Calculated properties

Formula; Symmetry; Functional; Result
RbLiZnTe2; P3m1; SevenNet-l3i5 (machine-learned potential); "elastic stiffness c44 10.36 GPa; VRH Poisson's ratio 0.302; aggregate compressional wave velocity VP 2.911 km s⁻¹; speed of sound (shear waves, polycrystal) 1.549 km s⁻¹; θD from the mean sound velocity 162.6 K"
La2NiCu; Amm2; r2SCAN+rVV10; E_form -0.19 eV per atom
VWS2Se2; Cm; r2SCAN+rVV10; volume 18.8 A^3/atom
CsNaCdSe2; I-4m2; PET-OMat-S (machine-learned potential); "elastic stiffness c44 5.31 GPa; VRH Poisson's ratio 0.280; aggregate compressional wave velocity VP 2.625 km s⁻¹; speed of sound (shear waves, polycrystal) 1.452 km s⁻¹; θD from the mean sound velocity 151.4 K"